crystal  symmetry  theory  Ba 5p orbital occupancy per atom  centroid of the occupied Ba 5p PDOS (EF = 0) [eV]  P 3p orbital occupancy per atom  centroid of the occupied P 3p PDOS (EF = 0) [eV]  S 3p orbital occupancy per atom  centroid of the occupied S 3p PDOS (EF = 0) [eV]
Ba7PS5  Cmcm, no. 63  r2SCAN+rVV10  6.0  -14.20  4.9  -1.78  5.5  -3.50